First-principles data

amorphous HfO2 with 6.7×10¹⁴ OH/cm², reaction O-H* + HfCl4 → O-HfCl3* + HCl at a full inhibitor layer of hexafluoroacetylacetone (enol) (bound by Hhfac + OH* → C5HO2F6* + H2O; 2.5 per nm²), less one molecule per cell,, 1.19 nm² supercell; rev-vdW-DF2//r2SCAN+rVV10 (remark: not checked against measurements; one patch of a glass that a learned potential made; the reference layer relaxed to a lower form); transition-state energy referenced to the reactants at infinite separation -0.47 eV; activation barrier relative to the adsorbed state 0.60 eV; increase in TS energy caused by the inhibitor, relative to the uninhibited surface, each at its best site 0.84 eV; reaction energy with the products still adsorbed, referenced to the separated reactants -0.68 eV; reaction energy between isolated reactants and isolated products -0.19 eV
clean TiN(100) surface, reaction ZrCl4 → ZrCl3* + Cl* at a full inhibitor layer of aniline (bound by aniline → C6H6N* + ½ H2; 4.5 per nm²), 1.78 nm² supercell; rev-vdW-DF2//r2SCAN+rVV10 (remark: not checked against measurements; other bonds change too; the inhibitors move aside, over an unknown barrier; the top may be a constrained point on the way into the layer); transition-state energy referenced to the reactants at infinite separation 1.39 eV; increase in TS energy caused by the inhibitor, relative to the uninhibited surface, each at its best site 3.36 eV